First-principles data

monoclinic Ga₃InN₄ [No. 12]; GGA-PBE; mean atomic volume: 10.9 Å3/atom
Fe2Ni5 [C2/m], +1.5% biaxial strain in the (001) plane; MEAM (force field); strain-induced change in total energy: 4.178 meV/atom; mean biaxial stress (tension positive): 3.867 GPa
AgSbOTe [P3m1], on the lattice of AgSbOSe; PBE+D3(BJ); mean density of states in a window of roughly ±0.4 eV centred on E_F: 0.375 states/eV per atom
CoAg2Cu5 [P3m1], -2.25% uniaxial strain along [1-100], other dimensions held; EAM (force field); strain-induced change in total energy: 3.370 meV/atom; uniaxial stress (tension positive): -3.679 GPa
TiSn3S7Te [R3m], -0.75% biaxial strain in the (0001) plane; GGA-PBE; cell parameter a: 7.626 Å; cell length c: 17.57 Å; mass per unit volume: 4.257 g/cm^3; ⟨d_NN⟩: 2.551 Å; shortest Te–X distance (X in the first shell): 2.910 Å; first-shell Te bond distance (max.): 2.910 Å
hexagonal Ba₂Cl₂PRb [No. 187]; TPSS; calculated minimum vertical band gap: 1.578 eV
hexagonal BeLa₂Sb₂Te [No. 187]; r²SCAN; mean atomic volume: 39.0 Å3/atom
WNb2 [P-3m1]; LDA; mean density of states in a window of roughly ±0.2 eV centred on E_F: 0.837 states/eV per atom